When Ge3Si5C4 (Pm) (+1.6% biaxial strain in the (100) plane, other dimensions held) is calculated with PET-OMAD-S (machine-learned potential), the total energy per atom referenced to zero strain is 5.781 meV per atom and the mean in-plane stress (negative in compression) is 4.145 GPa.
When HfSn3S8 (P2/m, monoclinic) (+1% biaxial strain in (001), no Poisson relaxation) is calculated with PBE+D3(BJ) (remark: doubtful: the gap is so narrow that the bands may be crossed or inverted), the computed minimum direct band gap is 0.679 eV.
We ran optB88-vdW on Re4S2Se3Te3 (P3m1, trigonal) (remark: doubtful: it includes the strain energy of another functional's geometry) and found that its ΔE_f is 0.02 eV atom⁻¹.
We ran DFT-r2SCAN on CuMnO2 (C2/m, monoclinic) (shear strain of +3.6% between the [001] and [010] directions) (remark: not the ground state) and found that its net magnetic moment μ is 1.00 Bohr magnetons per atom.